With r2SCAN+SOC, we obtain for Ba3Sb2O in Pbam (remark: The undoped crystal's own electrons and holes change the coefficient by 10 μV/K or more up to 10¹⁸ per cm³ at 600 K and up to 10¹⁹ at 900 K, and the second set's often at heavier doping and lower temperature too. Those values, of which some even have their sign reversed, hang on the gap, and on giving electrons and holes the same relaxation time. r2SCAN usually makes a gap too narrow. HSE06 gives these bands a gap of 0.90 eV) an intrinsic electron or hole concentration at room temperature of 2.2e+14 cm⁻³, an intrinsic electron or hole concentration at 600 K of 3.7e+17 cm⁻³ and an intrinsic electron or hole concentration at 900 K of 6.1e+18 cm⁻³.

Calculations on BaAl2As2 in P21/c with r2SCAN+SOC (remark: The undoped crystal's own electrons and holes change the coefficient by 10 μV/K or more up to 10¹⁸ per cm³ at 900 K, and the second set's often at heavier doping and lower temperature too. Those values hang on the gap, and on giving electrons and holes the same relaxation time. r2SCAN usually makes a gap too narrow. HSE06 gives these bands a gap of 1.51 eV) yield an intrinsic electron or hole concentration at 600 K of 5.6e+14 cm⁻³ and an intrinsic electron or hole concentration at 900 K of 8e+16 cm⁻³.

With r2SCAN+SOC, we obtain for ordered SnSe0.25S0.75 in Pm (remark: The undoped crystal's own electrons and holes change the coefficient by 10 μV/K or more up to 10¹⁸ per cm³ at 900 K, and the second set's often at heavier doping and lower temperature too. Those values hang on the gap, and on giving electrons and holes the same relaxation time. r2SCAN usually makes a gap too narrow. HSE06 gives these bands a gap of 0.99 eV) an intrinsic electron or hole concentration at 600 K of 1.2e+16 cm⁻³ and an intrinsic electron or hole concentration at 900 K of 3.5e+17 cm⁻³.

Calculations on Ag2HgSnTe3S in Cm with r2SCAN+SOC (remark: The undoped crystal's own electrons and holes change the coefficient by 10 μV/K or more up to 10¹⁸ per cm³ at 300 K, up to 10¹⁹ at 600 K and up to 10²⁰ at 900 K, and the second set's often at heavier doping and lower temperature too. Those values, of which some even have their sign reversed, hang on the gap, and on giving electrons and holes the same relaxation time. r2SCAN usually makes a gap too narrow. HSE06 gives these bands a gap of 0.43 eV) yield an intrinsic electron or hole concentration at room temperature of 2e+17 cm⁻³, an intrinsic electron or hole concentration at 600 K of 3.4e+18 cm⁻³ and an intrinsic electron or hole concentration at 900 K of 1.4e+19 cm⁻³.

Calculations on InSbSe2 in R-3m with r2SCAN+SOC (remark: The undoped crystal's own electrons and holes change the coefficient by 10 μV/K or more up to 10²⁰ per cm³ at 300 K, up to 10²⁰ at 600 K and up to 10²⁰ at 900 K, and the second set's often at heavier doping and lower temperature too. Those values hang on the overlap, and on giving electrons and holes the same relaxation time. r2SCAN can close a real gap. HSE06 gives these bands no gap) yield an intrinsic electron or hole concentration at room temperature of 3.3e+19 cm⁻³, an intrinsic electron or hole concentration at 600 K of 6.4e+19 cm⁻³ and an intrinsic electron or hole concentration at 900 K of 1.2e+20 cm⁻³.

With HSE06+SOC, we obtain for BiInSe2 in C2/m an intrinsic electron or hole concentration at room temperature of 6.2e+19 cm⁻³, an intrinsic electron or hole concentration at 600 K of 7.4e+19 cm⁻³ and an intrinsic electron or hole concentration at 900 K of 9.2e+19 cm⁻³.

Calculations on Cu2ZnSiTe2S2 in C2 with r2SCAN+SOC (remark: The undoped crystal's own electrons and holes change the coefficient by 10 μV/K or more up to 10¹⁸ per cm³ at 900 K, and the second set's often at heavier doping and lower temperature too. Those values hang on the gap, and on giving electrons and holes the same relaxation time. r2SCAN usually makes a gap too narrow. HSE06 gives these bands a gap of 1.66 eV) yield an intrinsic electron or hole concentration at 600 K of 1.5e+15 cm⁻³ and an intrinsic electron or hole concentration at 900 K of 1.2e+17 cm⁻³.

Calculations on wurtzite AlSb with HSE06+SOC yield an intrinsic electron or hole concentration at 900 K of 1.2e+16 cm⁻³.

Calculations on BaAs3 in C2/m with r2SCAN+SOC (remark: The undoped crystal's own electrons and holes change the coefficient by 10 μV/K or more up to 10²⁰ per cm³ at 300 K, up to 10²⁰ at 600 K and up to 10²⁰ at 900 K, and the second set's often at heavier doping and lower temperature too. Those values, of which some even have their sign reversed, hang on the overlap, and on giving electrons and holes the same relaxation time. r2SCAN can close a real gap) yield an intrinsic electron or hole concentration at room temperature of 6.7e+19 cm⁻³, an intrinsic electron or hole concentration at 600 K of 9.3e+19 cm⁻³ and an intrinsic electron or hole concentration at 900 K of 1.3e+20 cm⁻³.

Calculations on HgCdTeS in R3m with r2SCAN+SOC (remark: The undoped crystal's own electrons and holes change the coefficient by 10 μV/K or more up to 10¹⁹ per cm³ at 300 K, up to 10¹⁹ at 600 K and up to 10²⁰ at 900 K, and the second set's often at heavier doping and lower temperature too. Those values, of which some even have their sign reversed, hang on the gap, and on giving electrons and holes the same relaxation time. r2SCAN can close a real gap. HSE06 gives these bands a gap of 0.04 eV) yield an intrinsic electron or hole concentration at room temperature of 2.6e+18 cm⁻³, an intrinsic electron or hole concentration at 600 K of 9.7e+18 cm⁻³ and an intrinsic electron or hole concentration at 900 K of 2e+19 cm⁻³.

Calculations on TbAgPb in P63mc with HSE06 yield an intrinsic electron or hole concentration at room temperature of 3.7e+20 cm⁻³, an intrinsic electron or hole concentration at 600 K of 3.9e+20 cm⁻³ and an intrinsic electron or hole concentration at 900 K of 4.2e+20 cm⁻³.

With r2SCAN+SOC, we obtain for CdInPSe in R3m (remark: The undoped crystal's own electrons and holes change the coefficient by 10 μV/K or more up to 10¹⁸ per cm³ at 900 K, and the second set's often at heavier doping and lower temperature too. Those values hang on the gap, and on giving electrons and holes the same relaxation time. r2SCAN usually makes a gap too narrow. HSE06 gives these bands a gap of 1.29 eV) an intrinsic electron or hole concentration at 600 K of 1.3e+15 cm⁻³ and an intrinsic electron or hole concentration at 900 K of 5.7e+16 cm⁻³.